DFT results

* trigonal Mo₃VS₃Se₅ [P3m1], antimony substituting for selenium (site 4 of 5), 1 out of 15: r²SCAN DOS near EF (about ±0.4 eV) 0.292 states/eV per atom, largest atomic spin magnetic moment 1.002 μ_B
* Cu4As4ClF19 [P1]: r²SCAN+rVV10 (remark: not the ground state) largest atomic spin magnetic moment 0.789 μ_B
* trigonal Hf₃TiBi₂P₂ [P3m1]: r²SCAN volume 20.6 Å³ per atom
* trigonal Ga₈Se₃S₅ [P3m1], neutral selenium on the sulfur site (site 3 of 5), 48-atom cell, μi = μi(pure element): LDA (remark: doubtful: it includes the strain energy of another functional's geometry) E_f 0.32 eV
* Sc₂NiAl₄Si₂, slab cut parallel to the (001) plane, around 9 Å in thickness, indices relative to the ordered structure's axes: TM E_vac − EF 3.21 eV
* MgZn4S3Te2 [R3m]: OFR2 (remark: doubtful: it includes the strain energy of another functional's geometry) formation energy per atom -0.72 eV atom⁻¹
* orthorhombic Pd₃AuIn [Cmcm]: GGA-PBEsol bulk modulus 159 GPa
* monoclinic La₂Fe₂CSi₂ [C2/m]: PET-OMat-S (machine-learned potential) volume 17.8 Å³ per atom
* rhombohedral Li₇NbO₆ [R3], neutral missing lithium atom (site 3 of 3), supercell of 28 atoms: GGA-PBEsol cell spin magnetic moment 1 μ_B, largest atomic spin magnetic moment 0.141 μ_B
* cubic Cr₄AgZnSe₈ [F4̄3m]: HISS magnetic moment per atom 0.79 Bohr magnetons per atom
* LaFeGe2 [P21/m]: GGA-PBEsol volume 18.7 Å³ per atom
* rhombohedral Ni₂CuAl₅(112̄0) surface [R3m], film thickness 6.9 Å: HSE03 DOS near EF (about ±0.2 eV) 0.410 states/eV per atom